crystal & symmetry & system & theory & remark & result & measured \\
\hline
tetragonal NbFeNiGa & #119 & - & DFT (PBEsol) & - & lattice parameter a 3.849 Å; unit-cell parameter c 6.874 Å & - \\
monoclinic BeZnSe$_{2}$ & #8 & neutral Cu interstitial defect, 32-atom host supercell, chemical potentials taken from the elemental phases & DFT (r2SCAN) & - & ΔE$_{f}$ 3.38 eV & - \\
monoclinic Cd$_{3}$Zn$_{3}$S$_{4}$Te$_{2}$ & #8 & neutral Zn monovacancy (site 1 of 3), 36 atoms/cell & hybrid DFT (HSE06) & - & mean outward relaxation of the nearest neighbours around the defect -0.119 Å; max. displacement of host atoms 0.604 Å & - \\
Hf3Ta4C7 & C2/m & neutral Ta-on-Hf antisite (site 2 of 2), 42-atom cell & DFT (r2SCAN) & - & mean outward relaxation of the nearest neighbours around the defect -0.042 Å; max. displacement of host atoms 0.043 Å & - \\
monoclinic HfTi$_{2}$SiO$_{8}$ & #3 & neutral Ti monovacancy (site 2 of 2), 24 atoms/cell & hybrid DFT (HSE06) & doubtful & calculated widest gap in the density of states around E$_{F}$ 1.721 eV & - \\
tetragonal MgZn$_{2}$SSe$_{2}$ & #119 & neutral S-on-Mg antisite, 54-atom host supercell, chemical potentials taken from the elemental phases & DFT (PBEsol) & - & ΔE$_{f}$ 4.05 eV & - \\
ThSi2-type YSi$_{2}$ & - & K incorporated on the Y sublattice, with 10% potassium & HSEsol & - & mean density of states in a window of roughly ±0.4 eV centred on E$_{F}$ 0.337 states/eV per atom & - \\
tetragonal HoSF(100) surface & #129 & 5.6 Å thin film & DFT (r2SCAN) & doubtful: the cell isn't fully relaxed & calculated E$_{g}$ 0.64 eV & - \\
Ta2NiPtSi2 & P-4m2 & - & hybrid DFT (HSE06) & - & calculated E$_{g}$ 0.00 eV & - \\
rhombohedral Sc$_{2}$SbS & #166 & - & DFT (PBEsol) & - & mean density of states in a window of roughly ±0.2 eV centred on E$_{F}$ 0.472 states/eV per atom; mean Fermi speed 4.740 10⁵ m/s; G$_{VRH}$ 50.75 GPa; E$_{VRH}$ 127.6 GPa; elastic stiffness c11 142.9 GPa; elastic stiffness c12 42.84 GPa & - \\
LaZnPS & R-3m & (11-20) surface, 6.5 Å film & DFT (PBEsol) & - & surface energy per unit area 0.59 J/m² & - \\
cubic TiTaW$_{2}$(110) surface & #216 & 6.7 Å thin film & AM05 & - & mean density of states in a window of roughly ±0.2 eV centred on E$_{F}$ 1.261 states/eV per atom & - \\
rhombohedral ordered CdSn$_{0.5}$Si$_{0.5}$O$_{3}$ & #146 & Sb incorporated on the Sn sublattice, sublattice concentration 1/4 & DFT (r2SCAN) & - & lattice parameter a 5.213 Å; unit-cell parameter c 15.00 Å; average of the 6 shortest interatomic distances from the doping site 2.017 Å; change in cell volume per atom 1.307 % & - \\
orthorhombic CaMnFeC$_{2}$ & #43 & - & TM & doubtful: it includes the strain energy of another functional's geometry & enthalpy of mixing ΔH$_{mix}$ from the Fddd end members CaFe$_{2}$C$_{2}$ and CaMn$_{2}$C$_{2}$ 6.899 meV atom⁻¹ & - \\
orthorhombic K$_{2}$PtTe$_{2}$ & #71 & - & DFT (PBEsol) & - & hole effective mass m$_{h}$* harmonically averaged over directions 1.361 m_0 & - \\
hexagonal ScHfPd$_{6}$ & #194 & La incorporated on the Sc sublattice, sublattice concentration 1/4 & DFT (PBEsol) & - & mean density of states in a window of roughly ±0.4 eV centred on E$_{F}$ 0.454 states/eV per atom & - \\
trigonal Ca$_{2}$MgAg$_{3}$(10$\bar{1}$0) surface & #164 & 4.3 Å thin film & vdW-DF2 & - & mean density of states in a window of roughly ±0.2 eV centred on E$_{F}$ 0.423 states/eV per atom & - \\
SnSiO4 & P63 & - & hybrid DFT (HSE06) & - & calculated E$_{g}$ 5.07 eV & - \\
tetragonal VNi$_{2}$Al & #123 & Cu incorporated on the Ni sublattice, sublattice concentration 1/16 & DFT (r2SCAN) & - & mean density of states in a window of roughly ±0.4 eV centred on E$_{F}$ 0.863 states/eV per atom & - \\
Sc5Ir4In & P4/mmm & (110) surface, 4.4 Å film & DFT (PBEsol) & - & vacuum work function 3.68 eV & - \\
monoclinic FrPbSb(010) surface & #12 & 9.2 Å thin film & SG4 & - & mean density of states in a window of roughly ±0.2 eV centred on E$_{F}$ 0.297 states/eV per atom & - \\
Ti3MoGa2 & P4/mmm & Al substituting for Ga, 1 in 8 & hybrid DFT (HSE06) & - & substitution energy E$_{sub}$ 0.16 eV & - \\
orthorhombic CsUAuTe$_{3}$(110) surface & #63 & 4.2 Å thin film & DFT (r2SCAN) & - & valence band maximum below the vacuum level 4.41 eV & - \\
tetragonal Ti$_{7}$Cu$_{3}$Al$_{4}$ & #99 & Sn incorporated on the Al sublattice (site 2 of 4), with 25% tin & N12-SX & - & mean density of states in a window of roughly ±0.4 eV centred on E$_{F}$ 0.664 states/eV per atom & - \\
Y2OBr2 & - & neutral Br vacancy (4-fold site) in a sheet, 20-atom cell & AM05 & doubtful & vacuum work function 3.59 eV & - \\
hexagonal Y$_{3}$NiIn$_{2}$Ga$_{3}$(10$\bar{1}$0) surface & #189 & 18.4 Å thin film & DFT (r2SCAN) & - & vacuum work function 3.59 eV & - \\
InGa4BAs6 & P-4m2 & Al substituting for In, 1 in 4 & PET-OMAD-S (machine-learned potential) & - & substitution energy E$_{sub}$ -0.66 eV & - \\
zincblende AlAs(110) surface & #216 & 8.0 Å thin film & TPSS & - & E$_{vac}$ − E$_{CBM}$ 4.24 eV & AlAs (F-43m): electron affinity = 3.5 eV (300 K) \\
tetragonal RbNaO(100) surface & #129 & 6.1 Å thin film & hybrid DFT (HSE06) & - & valence band maximum below the vacuum level 2.99 eV & - \\
rhombohedral MgSnSi$_{2}$O$_{6}$ & #146 & - & r2SCAN-L & doubtful: it includes the strain energy of another functional's geometry & E$_{f}$ -2.39 eV per atom & - \\
CoNi4 & C2/m & (100) surface, 10.6 Å film & r2SCAN-L & - & mean density of states in a window of roughly ±0.2 eV centred on E$_{F}$ 1.251 states/eV per atom; spin polarisation of the electronic states near the Fermi level -77.61 %; highest spin moment of any atom 1.848 μ_B & - \\
tetragonal Fe$_{8}$Pt(100) surface & #139 & 12.8 Å thin film & DFT (PBEsol) & - & mean density of states in a window of roughly ±0.2 eV centred on E$_{F}$ 1.032 states/eV per atom; spin polarisation of the electronic states near the Fermi level -23.79 %; highest spin moment of any atom 2.957 μ_B & - \\